| Compound | Symmetry | Method | net magnetic moment μ [μB/atom] |
|---|---|---|---|
| FeCo4Zn5 | P4/mmm | OFR2 | 0.8 |